Computed values

AlCu2Co (P4/mmm, no. 123) by GGA-PBEsol → density 7.740 g/cm³, mean distance to the nearest neighbour 2.466 Å, lattice constant a 3.487 Å, lattice constant c 3.757 Å, mean distance from the Co site to its 12 nearest neighbours 2.531 Å
Mo3NbN4 (P-6m2, no. 187) by r²SCAN → density 8.888 g/cm³, mean distance to the nearest neighbour 2.169 Å, lattice constant a 2.872 Å, lattice constant c 11.42 Å, mean distance from the Nb site to its 6 nearest neighbours 2.194 Å
strontium fluorochloride (SrClF) (F-43m, no. 216) by GGA-PBEsol → density 3.513 g/cm³, mean distance to the nearest neighbour 2.794 Å, mean distance from F to its 4 nearest neighbours 2.794 Å, mean distance from Cl to its 4 nearest neighbours 2.794 Å
Ba4Se3O (Pm-3m, no. 221) by GGA-PBEsol → density 5.127 g/cm³, mean distance to the nearest neighbour 3.191 Å, lattice constant a 6.381 Å, mean distance from O to its 6 nearest neighbours 3.191 Å, mean distance from Se to its 6 nearest neighbours 3.191 Å
MoZrN2 (P-6m2, no. 187) by GGA-PBEsol → density 8.351 g/cm³, mean distance to the nearest neighbour 2.177 Å, lattice constant a 2.977 Å, lattice constant c 5.573 Å, mean distance from the Zr site to its 6 nearest neighbours 2.289 Å
RuAl6 (R-3) by GGA-PBEsol → density 4.188 g/cm³, mean distance to the nearest neighbour 2.691 Å, lattice constant a 7.228 Å, lattice constant c 6.914 Å, mean distance from the Ru site to its 12 nearest neighbours 2.736 Å
ordered Zn0.5Cd0.5Se (P-4m2, no. 115) by GGA-PBEsol → density 5.535 g/cm³, mean distance to the nearest neighbour 2.500 Å, mean distance from Zn to its 4 nearest neighbours 2.460 Å, mean distance from Cd to its 4 nearest neighbours 2.622 Å
rock-salt NaCl (Fm-3m), +0.8% uniaxial strain along [110] by GGA-PBEsol → density 2.209 g/cm³, mean distance to the nearest neighbour 2.795 Å, shortest distance from Cl to its first shell of neighbours 2.795 Å, longest distance from Cl to its first shell of neighbours 2.804 Å, mean transverse strain -0.225 % [experimental value: unstrained NaCl (rocksalt, Fm-3m): density 2.2 g/cm³ (298 K)]
ordered Ta0.5Nb0.5W (F-43m, no. 216) by GGA-PBEsol → density 16.18 g/cm³, mean distance to the nearest neighbour 2.775 Å, lattice constant a 6.410 Å, mean distance from the Nb site to its 8 nearest neighbours 2.775 Å
calcium disilicide (CaSi2) (I41/amd, no. 141) by GGA-PBEsol → density 2.660 g/cm³, mean distance to the nearest neighbour 2.548 Å, lattice constant a 4.223 Å, lattice constant c 13.48 Å, mean distance from the Ca site to its 12 nearest neighbours 3.154 Å [experimental value: density 2.58 g/cm³ (α-ThSi2 type, high-pressure high-temperature synthesised form, X-ray diffraction), a = 4.283, c = 13.52 Å (α-ThSi2 type, high-pressure high-temperature synthesised form, X-ray diffraction)]
CaCu5-type LaCu5 (P6/mmm) by GGA-PBEsol → density 8.338 g/cm³, mean distance to the nearest neighbour 2.575 Å, lattice constant a 5.093 Å, lattice constant c 4.048 Å, mean distance from the La site to its 18 nearest neighbours 3.149 Å [experimental value: a = 5.18, c = 4.13 Å (D2d)]
V2ZrHfN4 (P4/mmm, no. 123) by GGA-PBEsol → density 8.629 g/cm³, mean distance to the nearest neighbour 2.161 Å, lattice constant a 3.075 Å, lattice constant c 8.703 Å, mean distance from the V site to its 6 nearest neighbours 2.175 Å
VAlC2 (R-3m, no. 166) by GGA-PBEsol → density 4.676 g/cm³, mean distance to the nearest neighbour 2.073 Å, lattice constant a 2.931 Å, lattice constant c 14.60 Å, mean distance from the V site to its 6 nearest neighbours 2.061 Å
AlLaSi (P-6m2, no. 187) by GGA-PBEsol → density 4.823 g/cm³, mean distance to the nearest neighbour 2.716 Å, lattice constant a 4.236 Å, lattice constant c 4.297 Å, mean distance from the La site to its 12 nearest neighbours 3.255 Å
zinc-blende ZnS (F-43m), +2% biaxial strain in the (001) plane by GGA-PBEsol → density 4.145 g/cm³, mean distance to the nearest neighbour 2.333 Å, shortest distance from Zn to its first shell of neighbours 2.333 Å, longest distance from Zn to its first shell of neighbours 2.333 Å, strain normal to the (001) plane -2.471 % [experimental value: unstrained ZnS (sphalerite, F-43m): density 4.09 g/cm³]
MoWB (P3m1, no. 156) by GGA-PBEsol → density 12.69 g/cm³, mean distance to the nearest neighbour 2.154 Å, lattice constant a 3.059 Å, lattice constant c 4.693 Å, mean distance from the B site to its 6 nearest neighbours 2.156 Å